Calculated properties

HSE12s gives Mn4Co3Ni (space group I4/mmm) a magnetic moment per atom of 2.57 Bohr magnetons per atom.

DFT (r2SCAN) predicts that Sn2CoN2 (space group I4/mmm) (remark: doubtful) has a magnetic moment per atom of 0.49 Bohr magnetons per atom.

DFT (r2SCAN) gives SnMnCrO6 (space group P312) a magnetic moment per atom of 0.56 Bohr magnetons per atom.

DFT (PBEsol) gives CrPt6Cu (space group Fm-3m) (under an applied pressure of 2 GPa) (remark: doubtful) a magnetic moment per atom of 0.26 Bohr magnetons per atom.

DFT (r2SCAN) predicts that Mn2FeF9 (space group C2/c) has a magnetic moment per atom of 1.08 Bohr magnetons per atom.

DFT (r2SCAN) gives VNi8 (space group I4/mmm) a magnetic moment per atom of 0.32 Bohr magnetons per atom.

HISS gives ferrous pyrophosphate (Fe2P2O7) (space group P21/c) a magnetic moment per atom of 0.73 Bohr magnetons per atom.

MS-PBEl predicts that FeZr2Ga2 (space group P4/mbm) (using the FeTi2Ga2 cell parameters) has a magnetic moment per atom of 0.18 Bohr magnetons per atom.